First-principles data

Formula  Symmetry  Theory  Atomic volume [Å³/atom]
Nb₂MnGa₃  R-3m  r²SCAN  15.2